We ran r2SCAN+rVV10 on Sr3SnTe4 (R3m) and found that its volume is 36.5 Å³/atom.